Computed values

| compound | case | functional | remark | result |
|---|---|---|---|---|
| O vacancy plus H close to the interface between orthorhombic-phase Hf$_{0.5}$Zr$_{0.5}$O$_2$(100) and amorphous SiO$_2$ | 3.0 Å from interface 1, on the orthorhombic Hf$_{0.5}$Zr$_{0.5}$O$_2$ side | HSE06 hybrid DFT | one site in one model; a metastable level; the passivant doesn't stay bonded at the defect; a nearby site is lower; a lower state of another sort isn't counted; its depth differs with its charge; this method missed its lab check | ε(+3/+2) above the valence band of orthorhombic-phase Hf$_{0.5}$Zr$_{0.5}$O$_2$ 4.49 eV |
| an O vacancy near the interface of orthorhombic Hf0.5Zr0.5O2(100) on amorphous Al2O3 | 3.4 Å into the amorphous Al2O3 from interface 1, at a site bonded to 3 Al | r2SCAN meta-GGA | one site in one model; one charge is only metastable; the defect moves or rebonds away from this site; a lower structure may be missing; the same calculation in HSE06 missed its lab check | ε(+2/+1) above the valence band of orthorhombic-phase Hf$_{0.5}$Zr$_{0.5}$O$_2$ 4.55 eV |